DFT results

Hf-Ni-Ga compound HfNiGa₂ (I4mm)
functional: r²SCAN
reflectance (450 nm): 52 %
reflectance (550 nm): 52 %
reflectance (633 nm): 52 %
reflectance (650 nm): 53 %